Calculated properties

DFT-PBEsol run on Ti2MnRh2CuGa2 (P-4m2), neutral vacancy on the copper sublattice, 32-atom cell, chemical potentials of the pure elements finished: energy of formation = 0.43 eV
DFT-r2SCAN run on Ba3Ti2SnO9 (Cmm2), neutral vacancy on the oxygen sublattice (next to 2 Ti), 30-atom cell, chemical potentials of the pure elements finished: energy of formation = 6.22 eV
DFT-PBEsol run on La2Ir3CuP4 (P-4m2) finished: cell parameter a = 4.201 Å, c-axis lattice parameter = 9.431 Å
DFT-HSE06 run on K2LiGaAs2 (Cmce), (110) facet, t_film = 9.6 Å finished: EA = 2.02 eV
DFT-r2SCAN run on RuAl8 (I4/mmm) finished: average DOS within approximately ±0.2 eV of the Fermi level = 0.405 states/eV per atom
SCAN+rVV10 run on MgSnP, (10-11) film, about 8 Å thick (on the ordered crystal's own axes), with Si for the outermost Sn finished: WF = 4.77 eV
r²SCAN+rVV10 run on TiSn2PtSe8 (P1) finished: average DOS within approximately ±0.4 eV of the Fermi level = 0.234 states/eV per atom
MS1 run on LaPd2SbP (Cmme), silver-on-palladium substitution (5-fold site), 1 of 12 replaced (remark: doubtful: it includes the strain energy of another functional's geometry) finished: substitution energy E_sub = 1.51 eV
MACE-MPA-0 (machine-learned potential) run on Nb3CN2 (P21) finished: G_Hill = 152.4 GPa, VRH Young's modulus = 396.6 GPa, isotropic Poisson ratio (VRH) = 0.301, aggregate compressional wave velocity VP = 8.170 km s⁻¹, speed of sound (shear waves, polycrystal) = 4.355 km s⁻¹, θD from the mean sound velocity = 651.7 K
HSE12+SOC run on HfTiGe2O8 (Pmmm) finished: calculated widest gap in the density of states around EF = 3.542 eV, calculated E_LUMO − E_HOMO = 3.542 eV
rev-vdW-DF2 run on Ge2BiSbS2Te3 (Cm) finished: directionally averaged hole effective mass (harmonic mean) = 0.416 m₀, mixing enthalpy with respect to R3m Ge2Bi2S2Te3 and R3m Ge2Sb2S2Te3 = -0.862 meV/atom
DFT-r2SCAN run on Sn2NiF6, gallium-on-nickel substitution in a sheet, 1 of 4 replaced finished: cell parameter a = 5.925 Å, thickness d from the bottommost to the topmost atom = 1.923 Å, mean dopant-site bond length (CN = 6) = 1.913 Å, ΔA_atom/A_atom = 2.190 %
DFT (LDA) run on Sc4Co2Au (R-3m), (0001) facet, t_film = 7.1 Å finished: WF = 2.94 eV
DFT-r2SCAN run on ordered Ta0.5Nb0.5N (P321) finished: cell parameter a = 5.213 Å, c-axis lattice parameter = 5.817 Å
DFT-PBEsol run on PbGaBO4 (Pnma), neutral Ga vacancy, 28-atom cell, from the pure elements finished: energy of formation = 9.43 eV
SOGGA run on Ga4Al2BP7 (R3m), neutral Ga vacancy (site 3 of 4), 56-atom cell, from the pure elements (remark: doubtful) finished: energy of formation = 3.91 eV
DFT-HSE06 run on Fe3Co5 (P3m1), (11-20) facet, t_film = 6.1 Å (remark: doubtful: the cells may differ in a second way, such as a distortion that only some of them made, so their differences needn't come from the stated change) finished: magnetization M = 2.30 μB per atom
optB86b-vdW run on Ba2TaRuO6 (P4/mmm), phosphorus-on-oxygen substitution (next to 2 Ta), 1 of 24 replaced (remark: doubtful: it includes the strain energy of another functional's geometry) finished: substitution energy E_sub = 8.07 eV
TPSS run on B1 lead sulfide, iodine-on-sulfur substitution, 1 of 16 replaced (remark: doubtful: it includes the strain energy of another functional's geometry) finished: substitution energy E_sub = 1.07 eV
DFT-HSE06 run on SrAu2Ga (P6_3/mmc) (remark: doubtful: it includes the strain energy of another functional's geometry) finished: formation energy from the elements = -0.56 eV atom⁻¹
r²SCAN+SOC run on CoGa4Al (I4/mcm), Zn substituting for Al, 1 in 4 (remark: doubtful: it includes the strain energy of another functional's geometry) finished: substitution energy E_sub = 0.51 eV
DFT-PBEsol run on Pt2PdCu3 (P4/mmm), (110) facet, t_film = 3.9 Å finished: surface formation energy = 2.09 J/m²
DFT-HSE06 run on MgHg2ZnTe4 (P-4m2) finished: volume per atom = 33.3 Å3/atom
DFT (LDA) run on Cu2Sb-type MnAlGe (P4/nmm) finished: average DOS within approximately ±0.4 eV of the Fermi level = 0.463 states/eV per atom, spin polarization near the Fermi level = 3.61 %, largest atomic spin magnetic moment = 2.418 Bohr magnetons; vs experiment: ordered moment 1.7 μB (Cu2Sb type, for Mn, M(I) site)